DFT results

formula, symmetry, case, theory, remark, result
amorphous GaZnO_x (Ga/Zn = 1/1), -, "Zn atom (neighbours O at 1.89, 1.93 and 1.97 Å; nearest metal Ga at 2.77 Å; 3.61 Å from the defect) at an O vacancy holding one H (charge 0; as H on metal; the missing O was bonded to 1 Ga and 3 Zn; nearest metals Zn at 2.0 Å, Zn at 2.0 Å, Ga at 2.0 Å, Zn at 2.1 Å and Zn at 3.6 Å)", LAK on r²SCAN geometries, a learned potential made the glass; this form is never the stable one in HSE06, net s spin on the atom (in its PAW sphere) 0.035 electrons; net p spin on the atom (in its PAW sphere) 0.048 electrons; net d spin on the atom (in its PAW sphere) 0.015 electrons
Zr2CuSi4, Cmcm, "r2SCAN structure, axes c < a < b", r2SCAN meta-GGA, -, "product ρλ of resistivity and mean free path (constant mean free path, along a) 17.0 ×10⁻¹⁶ Ω m²; product ρλ of resistivity and mean free path (constant mean free path, along b) 51.2 ×10⁻¹⁶ Ω m²; product ρλ of resistivity and mean free path (constant mean free path, along c) 20.6 ×10⁻¹⁶ Ω m²; product ρλ of resistivity and mean free path (constant mean free path, from the conductivity's mean over directions) 23.6 ×10⁻¹⁶ Ω m²"
CH₂CHCCH adsorbed on the Mo (111) facet, -, -, r²SCAN+rVV10//rev-vdW-DF2, the same calculation in rev-vdW-DF2 missed its lab check on binding energies, harmonic free energy of adsorption at 10 Pa (200 °C) -3.14 eV; harmonic free energy of adsorption at 10 Pa (300 °C) -2.84 eV; harmonic free energy of adsorption at 10 Pa (400 °C) -2.54 eV
AP-stacked bilayer HfSe₂ along the sliding path from AbC AcB to AbC BaC, -, "at -4% biaxial strain, sites lettered from the bottom, anions in capitals", HSE06-D3(BJ) on r²SCAN+rVV10 geometries, not checked against measurements, change in the electrostatic potential step (vacuum above minus below) -147.6 mV; switchable 2D polarization (half the magnitude of the change in the vertical dipole per area) 0.654 pC/m
"reaction of gaseous TaF₅ with 39/4 SiH₂Cl₂(g) to give solid TaSi₂, 5/4 SiF₄(g), 13/2 SiHCl₃(g) and 13/2 H₂(g)", -, -, r²SCAN+rVV10//rev-vdW-DF2, "this method missed its lab check, putting depositions too far uphill", electronic reaction energy -3.37 eV; reaction free energy with each gas at 1 bar (200 °C) -4.69 eV; reaction free energy with each gas at 1 bar (300 °C) -4.91 eV; reaction free energy with each gas at 1 bar (400 °C) -5.15 eV
gaseous YMeCl2⁺, -, "doublet, cation of: dichloro(methyl)yttrium", ωB97X-D3(BJ), -, zero-point energy 0.941 eV; lowest harmonic wavenumber 36 cm-1; highest harmonic wavenumber 3249 cm-1
Hf₂Si₂O₅N₂ in non-crystalline form, -, "reaction Hf-O + H2O → Hf-OH + H-O of one molecule with one Hf-O bond, at one 2.21 Å bond picked for a low transition state, with the attacked Hf bonded to 6 O, and the leaving O to 3 Hf at angles of 99° and 137° to the bond", rev-vdW-DF2 on r²SCAN+rVV10 geometries, the same calculation in r2SCAN+rVV10 missed its lab check on reaction energies; a learned potential made the glass; other bonds change too; the search is unsure in glasses with a metal; the attacked bond doesn't fully break, "reaction energy (from the free gas and the empty glass, negative if favourable) -1.61 eV"
wurtzite ZnO with Ca on 8.33% of the cation sites, -, "(0001) film at +1% biaxial strain, one quasi-random Zn44Ca4O48 cell, single domain", r²SCAN+rVV10, this method missed its lab check, "piezoelectric constant d33,f of a clamped film (along its normal) 10.11 pm/V"
the gas-phase dissociation InBr3(OMe2)⁻ (in loosely held pieces) → InBr2(OMe2) + Br⁻, -, -, ωB97M-V//ωB97X-D3(BJ), not checked against measurements, dissociation energy at 0 K 1.81 eV
a free-standing (011) film of 8 cation layers cut from polar orthorhombic (Pca21) ZrO2, -, "polar axis c, with 1 H2O taken up on each face per 38 Å² cell", one-shot HSE06 on r²SCAN+rVV10 orbitals and geometries, not checked against measurements; includes the effect of the field from its faces' net charge; it may have no barrier to the lower form; only metastable, "excess energy per surface area (mean of both faces, relative to the crystal and free H2O at 0 K) 0.837 J/m²; energy relative to the bulk monoclinic (P21/c) phase and free H2O at 0 K 309.3 meV per cation"
the gas-phase dissociation Ir(acac)(CO)2 → Ir(CO)2 + acac, -, acac: acetylacetonato, ωB97M-V//ωB97X-D3(BJ), not checked against measurements, bond dissociation energy at 0 K 4.36 eV
"zinc- and silicon-codoped wurtzite GaN, with 12.5% and 12.5% of cation sites occupied, respectively", -, "stress-free, one quasi-random Ga36Zn6Si6N48 cell, single domain", r²SCAN+rVV10, this method missed its lab check, "piezoelectric constant d33 2.6 pm/V; piezoelectric constant d31 -1.4 pm/V; piezoelectric constant d15 -3.2 pm/V; piezoelectric constant d33,f of a clamped film (along c) 1.88 pm/V"
CH2N adsorbed on Ni/Si-terminated NiSi(010) (axes b < a < c), -, -, rev-vdW-DF2, -, shortest bond from adsorbate C to surface Si 1.94 Å; shortest bond from adsorbate N to surface Si 1.70 Å; shortest bond from adsorbate N to surface Ni 1.92 Å; C-H bond length within the adsorbate 1.10 Å; C-N bond length within the adsorbate 1.43 Å
CoSi2, Fm-3m, "free-standing 3.1 nm thick (100) film, 23 atomic layers, both faces Si-terminated, 300 K, current along [001]", PBEsol on rescaled r²SCAN geometries, not checked against measurements, ballistic conductance per width (Fermi level shifted by -0.2 eV) 34.9 G₀/nm; ballistic conductance per width (Fermi level shifted by -0.1 eV) 32.7 G₀/nm; ballistic conductance per width (Fermi level shifted by +0.1 eV) 30.0 G₀/nm; ballistic conductance per width (Fermi level shifted by +0.2 eV) 26.9 G₀/nm
a-SiO₂ with a surface OH coverage of 4.1 per nm², -, "reaction O-H* + RuCpEt(CO)2 → O-Ru(C5H5)(CO)2* + C2H6 (RuCpEt(CO)2 = dicarbonyl(cyclopentadienyl)(ethyl)ruthenium) at a full inhibitor layer of (dimethylamino)trimethylsilane (bound by SiMe3(NMe2) + H* → SiC3H9* + C2H7N; 2.8 per nm²), 1.45 nm² cell", rev-vdW-DF2//r²SCAN+rVV10, "not checked against measurements; from a constrained structure, not a true saddle; one patch of a glass that a learned potential made; the slab has a lower form", "transition-state energy (relative to the separated reactants) 3.45 eV; activation barrier (from the adsorbed state) 3.94 eV; shift of the transition-state energy by the inhibitor (inhibited less uninhibited surface, each at its best site) 3.31 eV"
clean Si(001)-(2×1) surface with rebonded SB step edges, -, "reaction Si3H8(g) → SiH(SiH3)2* + H* (dissociative adsorption) at two neighbouring rebonded atoms at a step's foot (bare Si and bare Si), 4.73 nm² cell", RPBE//r²SCAN+rVV10, "r2SCAN+rVV10 missed its lab check on barriers; a structure isn't fully relaxed; its electronic state is in doubt; other bonds change too; the steps were kept buckled, though a level form with spins is lower in some methods", reverse barrier 1.85 eV